DFT results

We ran PBE+D3(BJ) on monoclinic zirconium tetrabromide (ZrBr<sub>4</sub>) [P2/c] and found that its average Br nearest-neighbor distance is 2.570 Å.